Simulation summary

Formula & Case & Theory & Remark & Number of free electrons per dopant \\
\hline
AlP (F-43m) with a substitutional silicon concentration of 1.5×10²¹ cm⁻³ (6.25% of the aluminum sublattice) & periodic array of neutral dopants, at the undoped r2SCAN lattice, no spin-orbit coupling & r²SCAN & not checked against measurements & 1 \\